Computed values

According to rev-vdW-DF2//r²SCAN+rVV10, the reaction O-H* + Mn(MeCp)(CO)3 → O-Mn(CO)3* + MeCpH (first ligand exchange) on hydroxylated (101) surface of α-cristobalite SiO2, 4.9 OH nm⁻², all single silanols (surface supercell of 1.63 nm²) (remark: r2SCAN+rVV10 missed its lab check on barriers; a higher saddle may lie on the way) has an activation energy with respect to the adsorbed reactant of 2.15 eV, an energy of the transition state above the separated reactants of 1.45 eV, an energy barrier of the reverse surface reaction, from adsorbed products of 0.46 eV and an energetic span δE, max(E_j − E_i) with state j after state i, desorption included of 2.48 eV. According to r²SCAN+rVV10, the etch step (*Ge)2(*GeH)GeF + HF(g) + NH3(g) → (*Ge)2GeF2 + *GeH2 + NH3(g) (HF breaking the Ge-Ge dimer bond, with NH3 as the proton's relay) on Ge(100)-(2×1), with one H on each dimer atom (1.28 nm² cell) (remark: this method missed its lab check on barriers) has a reaction barrier measured from the adsorbed initial state of 0.84 eV and a maximum energy increase from any state to any later state along the reaction path, counting desorption of 0.84 eV.